HISS predicts that a monoclinic Mn2Ni4Zn3(001) slab (C2/m, no. 12) (7.4 Å film) has a calculated band gap of 0.00 eV.
HSEsol predicts that the (010) surface of Au3O4 (P21/c) (13.6 Å film) has a calculated band gap of 0.00 eV.
DFT-HSE06 predicts that a monoclinic Sr2SnS3(001) slab (C2/c, no. 15) (11.9 Å film) has a calculated band gap of 2.64 eV.
optB88-vdW predicts that a (11-20) thin film of BaNiF6 (about 11 Å thick) has a calculated band gap of 1.05 eV.
DFT-r2SCAN predicts that a hexagonal TaIrCo(10-10) slab (P6_3/mmc, no. 194) (7.3 Å film) has a calculated band gap of 0.00 eV.
In experiments on bulk MgO (rocksalt, Fm-3m), the band gap is 7.5 eV (approximate value). HISS gives a hexagonal MgO(11-20) slab (P6_3mc, no. 186) (6.5 Å film) a calculated band gap of 5.34 eV.
DFT-HSE06 gives a tetragonal Mg2AuGaSe4(100) slab (I-42m, no. 121) (5.9 Å film) a calculated band gap of 2.51 eV.
DFT-HSE06 gives monoclinic CaAg2GeS2Se2 (C2, no. 5) a calculated band gap of 1.24 eV.
HSE12s gives a rhombohedral SrCa2Zn2Si2(11-20) slab (R-3m, no. 166) (4.2 Å film) a calculated band gap of 0.00 eV.
HSEsol predicts that Ca3InGa (Cmcm) has a calculated band gap of 0.00 eV.
DFT-HSE06 predicts that a tetragonal AgTaO3(100) slab (P4/mbm, no. 127) (5.5 Å film) has a calculated band gap of 3.87 eV.
Experiment gives bulk Ga0.5In0.5As (alloy, F-43m) a band gap of 0.75 eV. sX-LDA gives an orthorhombic GaInAs2(110) slab (Pmc2_1, no. 26) (7.2 Å film) a calculated band gap of 1.37 eV.